FeRhPtAu5 (space group Pmm2) / DFT-PBEsol (remark: without LO-TO splitting) / maximum zone-center phonon frequency (no LO-TO splitting): 193 1/cm
Mg-In-Ga compound Mg3In2Ga3 (space group Immm) / PET-OMAD-S (machine-learned potential) (remark: without LO-TO splitting) / maximum zone-center phonon frequency (no LO-TO splitting): 244 1/cm
Zr-Co compound ZrCo5 (space group Cmmm) / DFT-r2SCAN (remark: doubtful) / formation energy from the elements: 0.0 eV per atom
C5Cl2BrI2N (space group P21/c) / rVV10 / D_calc: 3.342 g/cm3 / nearest-neighbor distance averaged over all atoms: 1.621 Å / cell parameter a: 7.807 Å / unit-cell edge length b: 13.43 Å / lattice constant c: 9.629 Å / conventional unit cell angle β: 109.6 deg
In3Ga2N5 (space group C2/m) / GW (G0W0 from HSE06) / calculated band gap: 1.6 eV
scandium nickel aluminum silicide (Sc2Ni4AlSi3) (space group P-4m2), +3.38% [110]/[001] shear strain / MS-PBEl / calculated band gap: 0.0 eV
La-Fe-Ga compound LaFe2Ga (space group P63/mmc) / DFT-PBEsol (remark: doubtful: two programs disagree under PBEsol) / electronic DOS in a window of about ±0.2 eV centered on the Fermi energy: 0.993 states/eV per atom / spin polarisation near the Fermi level: -0.56 % / highest spin magnetic moment among all atomic sites: 1.197 Bohr magnetons
C7H5IO2 (space group P21) / HSE06+D3(BJ) / calculated lowest direct bandgap: 3.213 eV
Pb4SnS2Se3 (space group R-3m) / DFT-HSE06 / formation energy from the elements: -0.5 eV per atom
Fe-Ni compound Fe7Ni (space group Pmmm) / EAM (force field) / atomic volume: 11 A^3/atom
titanium chromium antimonide (Ti6CrSb2) (space group Amm2), ε_[001] = -1%, uniaxial / DFT-PBEsol / electronic DOS in a window of about ±0.2 eV centered on the Fermi energy: 1.054 states/eV per atom / total energy per atom referenced to zero strain: 0.134 meV atom⁻¹ / stress along the uniaxial loading direction (positive for tension): -0.707 GPa
Pt-Au compound Pt5Au (space group P4/mmm) / vdW-DF-C09 / formation energy from the elements: 0.0 eV per atom
calcium potassium selenide (CaK2Se2) (space group P-3m1) / DFT (LDA) / average electron effective mass: 0.24 m_0
B4NP2As (space group P3m1), pressure: 10 GPa / DFT-PBEsol / calculated band gap: 0.0 eV
Au-Ag compound Au2Ag3 (space group P2/m) / DFT-PBEsol / ΔE (vs. R-3m phase): -5.76 meV atom⁻¹
Ag2CdSiTe4 (space group C2) / optPBE-vdW (remark: doubtful: it includes the strain energy of another functional's geometry) / ΔE vs. I-42m order: -6.647 meV atom⁻¹
barium lutetium oxide (Ba2Lu2O5) (space group C2/m) / vdW-DF2 (remark: doubtful: it includes the strain energy of another functional's geometry) / formation energy from the elements: -3.4 eV per atom
BiInCl6 (space group R-3) / DFT-r2SCAN / atomic volume: 27 A^3/atom
MnOF (space group P41212) / DFT-PBEsol (remark: not the ground state) / atomic volume: 11 A^3/atom
ordered Ta1.5Nb0.5O5 (space group Cm), biaxially strained by -0.8% in the (001) plane / evGW@r²SCAN / calculated lowest direct bandgap: 4.072 eV
ordered BaIn2.5Al1.5 (space group P-4m2), biaxially strained by -0.75% in the (001) plane / DFT-PBEsol / calculated band gap: 0.0 eV
CdN6 (space group P21/c) / r²SCAN+D3(BJ) / average electron effective mass: 4.06 m_0
CaAgO2 (space group P4/mmm) / SevenNet-l3i5 (machine-learned potential) / formation energy from the elements: -1.5 eV per atom
B2 CoSi, biaxially strained by -3% in the (001) plane / DFT-r2SCAN (remark: doubtful) / total energy per atom referenced to zero strain: 11.83 meV atom⁻¹ / mean in-plane stress (negative in compression): -2.866 GPa